Formula & System & Method & Remark & Transition level above valence band of Si0.5Ge0.5 (+2/+1) [eV] & Transition level above valence band of Si0.5Ge0.5 (+2/0) [eV] & Transition level above valence band of Si0.5Ge0.5 (+1/0) [eV] \\
\hline
O vacancy near the interface of SiO$_2$ on Si$_{0.5}$Ge$_{0.5}$(001) strained to Si & 2-coordinated site (all Si) in amorphous SiO$_2$, 0.7 Å away from interface 2 & r2SCAN & one site in one model; one charge is only metastable; the same calculation in HSE06 missed its lab check & -0.62 & -1.44 & -2.26 \\